Simulation summary

amorphous InGaZnO_x (In/Ga/Zn molar ratio 1/1/2), H that isn't a hydroxyl's at an O vacancy holding one H (charge 0; with one electron trapped on metals) by HSE06 on r²SCAN geometries (remark: not checked against measurements; a learned potential made the glass; such forms are almost never the stable ones; some sites may ionize in a larger cell; some sites have a separate and much higher structure than the next lower charge's) → ⟨A_iso⟩ for ¹H over the 4 sites bonded to 2 Zn 20 MHz